Simulation summary

monoclinic BeZnTe<sub>2</sub> (Cm, no. 8) by MACE-MPA-0 (machine-learned potential) → energy relative to the Pna21 order 27.23 meV/atom